Na2YAuO3 in P4/mmm, No. 123 was studied in r2SCAN+rVV10, where its net magnetic moment equals 0.0 μB per atom. Within r2SCAN meta-GGA, Na2Ag2F9 in Cm, No. 8 (remark: the magnetic order is undecided) is found to have a net magnetic moment of 0.1 μB per atom. SOCl2 in P-1, No. 2 was studied in r2SCAN+rVV10, where its net magnetic moment equals 0.0 μB per atom. Within DFT (PBE), Lu2Zr2BS3 in P-3m1, No. 164 is found to have a net magnetic moment of 0.0 μB per atom.